compound; symmetry; case; theory; theoretical bandgap [eV]
tetragonal BaCa; P4/nmm; -; vdW-DF3-opt2; 0.00
monoclinic Ag3LaGa2O6; C2/m; -; revM11; 7.95
tetragonal CaSc4Zn5(110) surface; P4/mmm; 7.1-Å-thick slab; r2SCAN; 0.00
tetragonal Sc2Ge(100) surface; P4/nmm; 10.1-Å-thick slab; r2SCAN+rVV10; 0.00